First-principles data

| Crystal | Case | Theory | Remark | Result |
|---|---|---|---|---|
| gas-phase abstraction Ni(EtCp)2 + H → Ni(cyclo[C(CH2CH2)CHCHCHCH])(EtCp) + H2 | - | ωB97M-V//ωB97X-D3(BJ) | this method missed its lab check on activation energies; spin-contaminated; part of the path wasn't followed, so the barrier may be higher | enthalpy barrier at 298 K with respect to the free reactants on the doublet potential energy surface 39.6 kJ mol⁻¹ |
| gas-phase reaction between Pt(CH<sub>3</sub>)<sub>2</sub>(CO)<sub>2</sub> and atomic H yielding Pt(CH<sub>2</sub>)(CH<sub>3</sub>)(CO)<sub>2</sub> and H<sub>2</sub> by abstraction | - | CCSD(T)//ωB97X-D3(BJ) | the same calculation in ωB97M-V missed its lab check on activation energies; its basis overbinds saddles with such heavy atoms, so the barrier is probably too low | enthalpy barrier at 298 K with respect to the free reactants on the doublet potential energy surface 28.3 kJ mol⁻¹ |
| gas-phase reaction Si3H8 + HF → SiH2(SiH3)F + SiH4 | - | r²SCAN-D4//PBE0-D3(BJ) | not checked against measurements; the barrier from the reactants' complex may be much higher | Δ‡H (one step, 298 K, from separated reactants) 127.5 kJ mol⁻¹ |
| gas-phase reaction RuCl3 + H2 → RuHCl2 + HCl | - | r²SCAN-D4//PBE0-D3(BJ) | not checked against measurements; the saddle lies below the separated products; oxidative addition wasn't searched | Δ‡H (one step, 298 K, from separated reactants) 29.8 kJ mol⁻¹ |
| gas-phase reaction MgH2 + H2O → MgH(OH) + H2 | - | CCSD(T)//PBE0-D3(BJ) | not checked against measurements; the reactants first form a complex; the barrier from the reactants' complex may be much higher | Δ‡H (one step, 298 K, from separated reactants) -37.5 kJ mol⁻¹ |
| gas-phase reaction Sb(vinyl)3 → SbH(vinyl)2 + C2H2 | - | PBE0-D3(BJ) | not checked against measurements | single-step barrier height in enthalpy at 298 K 293.1 kJ mol⁻¹; Δ‡S (one step, 298 K, 1 bar) 4 J/(mol K) |
| gas-phase reaction BBr3 + NH3 → BBr2(NH2) + HBr | - | PBE0-D3(BJ) | not checked against measurements; the barrier from the reactants' complex may be much higher | Δ‡H (one step, 298 K, from separated reactants) -11.2 kJ mol⁻¹; ΔS<sub>act</sub> at 298 K, 1 bar (one step, reactants at infinite separation) -144 J/(mol K) |
| the gas-phase reaction Ir(hfac)(CO)2 → Ir(CF3)(CO)2 + CF3C(O)CHCO | hfac: hexafluoroacetylacetonate | RPBE//PBE0-D3(BJ) | the same calculation in ωB97M-V missed its lab check on main-group barriers; a bond opens before this saddle, over an unknown barrier | activation enthalpy of an individual reaction step at 298 K 228.2 kJ mol⁻¹ |
| gas-phase oxidative addition of HCl to Ir(CH<sub>2</sub>CHCH<sub>2</sub>)(CO)<sub>3</sub> to form IrH(CH<sub>2</sub>CHCH<sub>2</sub>)Cl(CO)<sub>3</sub> | - | ωB97M-V//ωB97X-D3(BJ) | this method missed its lab check on activation energies | enthalpy of the singlet transition state relative to the separated reactants at 298 K 99.5 kJ mol⁻¹ |
| gas-phase reaction SiMe2(NMe2)2 → SiHMe2(NMe2) + MeN=CH2 | - | ωB97M(2)//PBE0-D3(BJ) | not checked against measurements | single-step barrier height in enthalpy at 298 K 330.3 kJ mol⁻¹ |
| gas-phase reaction SiMe2(OMe)2 → SiHMe2(OMe) + HCHO | - | ωB97M-V//PBE0-D3(BJ) | not checked against measurements | single-step barrier height in enthalpy at 298 K 299.5 kJ mol⁻¹; single-step Gibbs free energy barrier at 298 K and 1 bar 303 kJ mol⁻¹; single-step Gibbs free energy barrier at 500 K and 1 bar 304 kJ mol⁻¹; single-step Gibbs free energy barrier at 700 K and 1 bar 306 kJ mol⁻¹ |
| gas-phase reaction Si2Cl6 + HF → Si(SiCl3)FCl2 + HCl | - | ωB97M-V//PBE0-D3(BJ) | not checked against measurements; the barrier from the reactants' complex may be much higher | Δ‡H (one step, 298 K, from separated reactants) 97.4 kJ mol⁻¹; one-step Gibbs free energy barrier at 298 K and 1 bar relative to the separated reactants 137 kJ mol⁻¹; one-step Gibbs free energy barrier at 500 K and 1 bar relative to the separated reactants 164 kJ mol⁻¹; one-step Gibbs free energy barrier at 700 K and 1 bar relative to the separated reactants 191 kJ mol⁻¹ |
| gas-phase reaction B(OMe)3 + H2O → B(OH)(OMe)2 + MeOH | - | ωB97M-V//PBE0-D3(BJ) | not checked against measurements; the barrier from the reactants' complex may be much higher | Δ‡H (one step, 298 K, from separated reactants) 91.2 kJ mol⁻¹; one-step Gibbs free energy barrier at 298 K and 1 bar relative to the separated reactants 134 kJ mol⁻¹; one-step Gibbs free energy barrier at 500 K and 1 bar relative to the separated reactants 164 kJ mol⁻¹; one-step Gibbs free energy barrier at 700 K and 1 bar relative to the separated reactants 193 kJ mol⁻¹ |
| gas-phase reaction Zn(C2H5)Br → ZnHBr + C2H4 | - | r²SCAN-D4//PBE0-D3(BJ) | the same calculation in ωB97M-V missed its lab check on main-group barriers | activation enthalpy of an individual reaction step at 298 K 200.1 kJ mol⁻¹ |
| gas-phase protolysis Ni(CH2CHCH2)Cp + N2H4 → Ni(NH2NH)Cp + CH3CHCH2 | - | r²SCAN-D4//ωB97X-D3(BJ) | the same calculation in ωB97M-V missed its lab check on activation energies | enthalpy of the singlet transition state relative to the separated reactants at 298 K 46.4 kJ mol⁻¹ |
| gas-phase reaction ZnCl2 + H2O → ZnCl(OH) + HCl | - | r²SCAN-D4//ωB97M-V | not checked against measurements; the saddle lies below the separated products; the barrier from the reactants' complex may be much higher | Δ‡H (one step, 298 K, from separated reactants) 42.4 kJ mol⁻¹ |
| gas-phase reaction SiH3(NEt2) → SiH2 + HNEt2 | - | CCSD(T)//PBE0-D3(BJ) | not checked against measurements | single-step barrier height in enthalpy at 298 K 272.2 kJ mol⁻¹ |
| gas-phase reaction Be(NEtMe)2 → BeH(NEtMe) + MeN=CHMe | - | ωB97M-V//PBE0-D3(BJ) | not checked against measurements; the saddle lies below the separated products | single-step barrier height in enthalpy at 298 K 156.4 kJ mol⁻¹; single-step Gibbs free energy barrier at 298 K and 1 bar 158 kJ mol⁻¹; single-step Gibbs free energy barrier at 500 K and 1 bar 158 kJ mol⁻¹; single-step Gibbs free energy barrier at 700 K and 1 bar 159 kJ mol⁻¹ |
| gas-phase ligand-exchange reaction SnCl<sub>4</sub> + SiH<sub>3</sub>N(CH<sub>3</sub>)<sub>2</sub> → Sn(N(CH<sub>3</sub>)<sub>2</sub>)Cl<sub>3</sub> + SiH<sub>3</sub>Cl | - | PBE0-D3(BJ)//ωB97X-D3(BJ) | not checked against measurements | enthalpy of the singlet transition state relative to the separated reactants at 298 K 25.1 kJ mol⁻¹ |
| gas-phase reaction SiH2(NMe2)2 → SiH(NMe2) + HNMe2 | - | CCSD(T)//PBE0-D3(BJ) | not checked against measurements | single-step barrier height in enthalpy at 298 K 282.6 kJ mol⁻¹ |
| gas-phase reaction Pb(OiPr)2 → PbH(OiPr) + Me2CO | - | r²SCAN-D4//PBE0-D3(BJ) | not checked against measurements; the saddle lies below the separated products | single-step barrier height in enthalpy at 298 K 84.6 kJ mol⁻¹ |
| the gas-phase reaction La(NEtMe)3 → LaH(NEtMe)2 + MeN=CHMe | - | ωB97M-V//PBE0-D3(BJ) | not checked against measurements; the saddle lies below the separated products | single-step barrier height in enthalpy at 298 K 85.7 kJ mol⁻¹; single-step Gibbs free energy barrier at 298 K and 1 bar 87 kJ mol⁻¹; single-step Gibbs free energy barrier at 500 K and 1 bar 88 kJ mol⁻¹; single-step Gibbs free energy barrier at 700 K and 1 bar 88 kJ mol⁻¹ |
| gas-phase reaction ZnCl2 + HF → ZnFCl + HCl | - | r²SCAN-D4//PBE0-D3(BJ) | not checked against measurements; the saddle lies below the separated products; the barrier from the reactants' complex may be much higher | Δ‡H (one step, 298 K, from separated reactants) 19.2 kJ mol⁻¹ |
| gas-phase reaction Cu(Me-amd) → CuH + CH3NC(CH3)NCH2 | Me-amd: N,N'-dimethylacetamidinate | CCSD(T)//PBE0-D3(BJ) | the same calculation in ωB97M-V missed its lab check on main-group barriers; the saddle lies below the separated products | activation enthalpy of an individual reaction step at 298 K 50.6 kJ mol⁻¹ |